DFT results

When rhombohedral At1 Li7 N2 [R3m, no. 160] is calculated with r2SCAN meta-GGA, the electrons per atom (filled shells, N 2p) is 5.0, the band centre from the valence band top (filled shells, N 2p) is -0.63 eV, the electrons per atom (filled shells, At 6p) is 5.5 and the band centre from the valence band top (filled shells, At 6p) is -3.34 eV.

We ran r²SCAN+rVV10 on orthorhombic Fr1 La1 Se3 Zn1 [Cmcm, no. 63] and found that its electrons per atom (filled shells, La 5d) is 1.8, its electrons per atom (filled shells, La 4f) is 0.2, its band centre from the valence band top (filled shells, La 4f) is -0.71 eV, its electrons per atom (filled shells, Zn 3d) is 10, its band centre from the valence band top (filled shells, Zn 3d) is -6.13 eV and its electrons per atom (filled shells, Se 4p) is 4.9.

When monoclinic NiH₄I₂O₁₀·6H₂O [P2₁/c, no. 14] is calculated with r²SCAN+rVV10, the electrons per atom (filled shells, Ni 3d) is 8.2, the band centre from the valence band top (filled shells, Ni 3d) is -1.00 eV, the electrons per atom (filled shells, H 1s) is 0.3, the band centre from the valence band top (filled shells, H 1s) is -7.72 eV, the electrons per atom (filled shells, I 5p) is 1.5 and the band centre from the valence band top (filled shells, I 5p) is -7.61 eV.

When tetragonal Ag1 Hf1 N1 Zr2 [P4/mmm, no. 123] is calculated with r2SCAN meta-GGA, the electrons per atom (filled shells, Hf 5d) is 2.8, the band centre from the Fermi level (filled shells, Hf 5d) is -2.31 eV, the electrons per atom (filled shells, Zr 4d) is 2.9, the band centre from the Fermi level (filled shells, Zr 4d) is -2.19 eV, the electrons per atom (filled shells, Ag 4d) is 9.7 and the band centre from the Fermi level (filled shells, Ag 4d) is -5.05 eV.

We ran r2SCAN meta-GGA on orthorhombic Eu1 K1 O4 V1 [Cmcm, no. 63] and found that its electrons per atom (filled shells, K 3p) is 5.9, its band centre from the valence band top (filled shells, K 3p) is -14.92 eV, its electrons per atom (filled shells, Eu 5d) is 0.8, its band centre from the valence band top (filled shells, Eu 5d) is -5.77 eV, its electrons per atom (filled shells, Eu 4f) is 6.8 and its band centre from the valence band top (filled shells, Eu 4f) is -0.18 eV.

We ran r2SCAN meta-GGA on Ba2Cu2TeSeF2 [P4mm] and found that its electrons per atom (filled shells, Ba 5p) is 6.0, its band centre from the valence band top (filled shells, Ba 5p) is -13.32 eV, its electrons per atom (filled shells, Cu 3d) is 9.9, its band centre from the valence band top (filled shells, Cu 3d) is -2.09 eV, its electrons per atom (filled shells, Te 5s) is 1.8 and its band centre from the valence band top (filled shells, Te 5s) is -11.47 eV.

When VPd9Sb2 [P4/mmm] is calculated with r2SCAN meta-GGA, the electrons per atom (filled shells, V 3d) is 3.6, the band centre from the Fermi level (filled shells, V 3d) is -1.87 eV, the electrons per atom (filled shells, Pd 4d) is 9.3, the band centre from the Fermi level (filled shells, Pd 4d) is -3.10 eV, the electrons per atom (filled shells, Sb 5s) is 1.6 and the band centre from the Fermi level (filled shells, Sb 5s) is -10.07 eV.

We ran r2SCAN meta-GGA on rhombohedral Bi6 O12 Sb1 [R-3, no. 148] and found that its electrons per atom (filled shells, Bi 6s) is 1.7, its band centre from the Fermi level (filled shells, Bi 6s) is -8.07 eV, its electrons per atom (filled shells, Bi 6p) is 1.3, its band centre from the Fermi level (filled shells, Bi 6p) is -3.68 eV, its electrons per atom (filled shells, Sb 5s) is 0.7 and its band centre from the Fermi level (filled shells, Sb 5s) is -7.98 eV.

When orthorhombic Ac1 Np1 O5 [Immm, no. 71] is calculated with r2SCAN meta-GGA, the electrons per atom (filled shells, Np 5f) is 3.5, the band centre from the valence band top (filled shells, Np 5f) is -2.16 eV, the electrons per atom (filled shells, O 2p) is 4.5 and the band centre from the valence band top (filled shells, O 2p) is -2.16 eV.

We ran r2SCAN meta-GGA on monoclinic O6 Pa1 Ra2 Sr1 [C2/m, no. 12] and found that its electrons per atom (filled shells, Pa 6d) is 1.8, its band centre from the Fermi level (filled shells, Pa 6d) is -2.58 eV, its electrons per atom (filled shells, Pa 5f) is 1.6, its band centre from the Fermi level (filled shells, Pa 5f) is -1.44 eV, its electrons per atom (filled shells, O 2p) is 4.9 and its band centre from the Fermi level (filled shells, O 2p) is -1.55 eV.

When tetragonal In1 Mn1 Pd14 [P4/mmm, no. 123] is calculated with r2SCAN meta-GGA, the electrons per atom (filled shells, In 5p) is 2.0 and the band centre from the Fermi level (filled shells, In 5p) is -3.80 eV.

When monoclinic S4 Tl4 U1 [C2/m, no. 12] is calculated with r²SCAN+rVV10, the electrons per atom (filled shells, S 3p) is 4.5 and the band centre from the valence band top (filled shells, S 3p) is -2.97 eV.

When rhombohedral Al12 Hf1 Mg16 [R3m, no. 160] is calculated with r2SCAN meta-GGA, the electrons per atom (filled shells, Hf 5d) is 3.5, the band centre from the Fermi level (filled shells, Hf 5d) is -2.02 eV, the electrons per atom (filled shells, Al 3p) is 3.0 and the band centre from the Fermi level (filled shells, Al 3p) is -3.33 eV.

When tetragonal B1 Co2 Ge1 La1 [I4mm, no. 107] is calculated with r2SCAN meta-GGA, the electrons per atom (filled shells, La 5d) is 2.2, the band centre from the Fermi level (filled shells, La 5d) is -2.82 eV, the electrons per atom (filled shells, La 4f) is 0.2, the band centre from the Fermi level (filled shells, La 4f) is -1.90 eV, the electrons per atom (filled shells, Co 3d) is 7.9 and the band centre from the Fermi level (filled shells, Co 3d) is -2.05 eV.

We ran r²SCAN+rVV10 on monoclinic Cd2 P3 Sb1 Sn2 [C2, no. 5] and found that its electrons per atom (filled shells, Cd 4d) is 10, its band centre from the valence band top (filled shells, Cd 4d) is -8.54 eV, its electrons per atom (filled shells, Sn 5s) is 1.3, its band centre from the valence band top (filled shells, Sn 5s) is -8.29 eV, its electrons per atom (filled shells, Sn 5p) is 2.3 and its electrons per atom (filled shells, Sb 5s) is 1.7.

We ran r2SCAN meta-GGA on tetragonal Au1 Fe4 Pd5 [P4/mmm, no. 123] and found that its electrons per atom (filled shells, Fe 3d) is 6.5, its band centre from the Fermi level (filled shells, Fe 3d) is -3.30 eV, its electrons per atom (filled shells, Pd 4d) is 9.3, its band centre from the Fermi level (filled shells, Pd 4d) is -3.30 eV, its electrons per atom (filled shells, Au 5d) is 9.7 and its band centre from the Fermi level (filled shells, Au 5d) is -4.40 eV.

We ran r²SCAN+rVV10 on orthorhombic Cs2 Pt1 Te2 [Immm, no. 71] and found that its electrons per atom (filled shells, Cs 5p) is 6.0, its band centre from the valence band top (filled shells, Cs 5p) is -9.20 eV, its electrons per atom (filled shells, Pt 5d) is 9.1, its band centre from the valence band top (filled shells, Pt 5d) is -2.53 eV, its electrons per atom (filled shells, Te 5s) is 1.8 and its band centre from the valence band top (filled shells, Te 5s) is -10.97 eV.

We ran r²SCAN+U on Mn(SO4)F [C2/c] and found that its electrons per atom (filled shells, F 2p) is 5.6 and its band centre from the valence band top (filled shells, F 2p) is -4.30 eV.

We ran r²SCAN+U on Sr3Y2BiCu3FeO12 [Amm2] and found that its electrons per atom (filled shells, Cu 3d) is 9.2, its band centre from the valence band top (filled shells, Cu 3d) is -3.83 eV, its electrons per atom (filled shells, Fe 3d) is 5.7, its band centre from the valence band top (filled shells, Fe 3d) is -5.84 eV, its electrons per atom (filled shells, O 2p) is 5.1 and its band centre from the valence band top (filled shells, O 2p) is -2.85 eV.

When tetragonal B2 Co9 Ge4 [I-42m, no. 121] is calculated with r2SCAN meta-GGA, the electrons per atom (filled shells, B 2p) is 2.7 and the band centre from the Fermi level (filled shells, B 2p) is -5.11 eV.

When cubic La1 Pt4 Sr1 [F-43m, no. 216] is calculated with r2SCAN meta-GGA, the electrons per atom (filled shells, La 5d) is 2.3, the band centre from the Fermi level (filled shells, La 5d) is -3.14 eV, the electrons per atom (filled shells, La 4f) is 0.2, the band centre from the Fermi level (filled shells, La 4f) is -2.51 eV, the electrons per atom (filled shells, Pt 5d) is 9.0 and the band centre from the Fermi level (filled shells, Pt 5d) is -3.31 eV.

We ran r²SCAN+U on tetragonal Co1 Nb1 O7 Sr3 [I4₁cd, no. 110] and found that its electrons per atom (filled shells, Co 3d) is 6.8, its band centre from the valence band top (filled shells, Co 3d) is -4.79 eV, its electrons per atom (filled shells, Nb 4d) is 2.5, its band centre from the valence band top (filled shells, Nb 4d) is -5.15 eV, its electrons per atom (filled shells, O 2p) is 5.1 and its band centre from the valence band top (filled shells, O 2p) is -3.02 eV.

We ran r²SCAN+rVV10 on orthorhombic Sc1 Te3 U1 [Cmcm, no. 63] and found that its electrons per atom (filled shells, Sc 3d) is 1.7, its band centre from the Fermi level (filled shells, Sc 3d) is -2.98 eV, its electrons per atom (filled shells, U 6d) is 2.2, its electrons per atom (filled shells, U 5f) is 3.2, its band centre from the Fermi level (filled shells, U 5f) is -0.51 eV and its electrons per atom (filled shells, Te 5s) is 1.7.

We ran r²SCAN+rVV10 on monoclinic Np2 Pu1 Rb3 Se6 [C2/m, no. 12] and found that its electrons per atom (filled shells, Rb 4p) is 6.0, its band centre from the valence band top (filled shells, Rb 4p) is -11.63 eV, its electrons per atom (filled shells, Np 6d) is 1.9, its electrons per atom (filled shells, Np 5f) is 4.2, its band centre from the valence band top (filled shells, Np 5f) is -0.53 eV and its electrons per atom (filled shells, Pu 6d) is 2.0.

We ran r2SCAN meta-GGA on orthorhombic Au2 Co1 La5 [Pbam, no. 55] and found that its electrons per atom (filled shells, Au 5d) is 9.5 and its band centre from the Fermi level (filled shells, Au 5d) is -4.96 eV.

When Fr2B12H12 [Fm-3] is calculated with r2SCAN meta-GGA, the electrons per atom (filled shells, B 2p) is 2.4, the band centre from the valence band top (filled shells, B 2p) is -2.08 eV, the electrons per atom (filled shells, H 1s) is 1.0 and the band centre from the valence band top (filled shells, H 1s) is -2.28 eV.

When tetragonal Ba3 Co4 Ga4 [I-42m, no. 121] is calculated with r2SCAN meta-GGA, the electrons per atom (filled shells, Ba 5p) is 5.9, the band centre from the Fermi level (filled shells, Ba 5p) is -13.49 eV, the electrons per atom (filled shells, Co 3d) is 7.8, the band centre from the Fermi level (filled shells, Co 3d) is -2.00 eV, the electrons per atom (filled shells, Ga 4s) is 1.5 and the band centre from the Fermi level (filled shells, Ga 4s) is -6.07 eV.

When cubic Cd1 Li2 Sb1 [Fm-3m, no. 225] is calculated with r2SCAN meta-GGA, the electrons per atom (filled shells, Cd 4d) is 10, the band centre from the Fermi level (filled shells, Cd 4d) is -9.57 eV, the electrons per atom (filled shells, Sb 5s) is 1.7, the band centre from the Fermi level (filled shells, Sb 5s) is -9.74 eV, the electrons per atom (filled shells, Sb 5p) is 4.5 and the band centre from the Fermi level (filled shells, Sb 5p) is -2.98 eV.

We ran r2SCAN meta-GGA on rhombohedral Eu1 Ga2 O7 Sb2 [R32, no. 155] and found that its electrons per atom (filled shells, Eu 5d) is 0.7, its band centre from the valence band top (filled shells, Eu 5d) is -6.27 eV, its electrons per atom (filled shells, Eu 4f) is 6.9, its band centre from the valence band top (filled shells, Eu 4f) is -0.06 eV, its electrons per atom (filled shells, Ga 4s) is 0.5 and its band centre from the valence band top (filled shells, Ga 4s) is -9.27 eV.

When tetragonal Ru1 Sc1 Sn2 [I4/mmm, no. 139] is calculated with r2SCAN meta-GGA, the electrons per atom (filled shells, Sn 5p) is 2.6 and the band centre from the Fermi level (filled shells, Sn 5p) is -3.35 eV.

We ran r²SCAN+rVV10 on tetragonal thallium fluoride [P4/nmm, no. 129] and found that its electrons per atom (filled shells, Tl 6s) is 1.7, its band centre from the valence band top (filled shells, Tl 6s) is -2.52 eV, its electrons per atom (filled shells, Tl 6p) is 0.7, its band centre from the valence band top (filled shells, Tl 6p) is -2.89 eV, its electrons per atom (filled shells, F 2p) is 5.6 and its band centre from the valence band top (filled shells, F 2p) is -2.75 eV.

We ran r2SCAN meta-GGA on RbK2AmV2O8 [P-3m1] and found that its electrons per atom (filled shells, Rb 4p) is 6.0, its band centre from the valence band top (filled shells, Rb 4p) is -10.83 eV, its electrons per atom (filled shells, K 3p) is 5.9, its band centre from the valence band top (filled shells, K 3p) is -13.79 eV, its electrons per atom (filled shells, Am 6d) is 1.2 and its band centre from the valence band top (filled shells, Am 6d) is -4.66 eV.